* CaPbSn2Te3S (space group C2/m): MACE-MPA-0 (machine-learned potential) (remark: doubtful: the cell and its end members may not have kept one structure) energy of mixing from CaPbSn2Te4 and CaPbSn2S4 in the Imma structure 50.97 meV/atom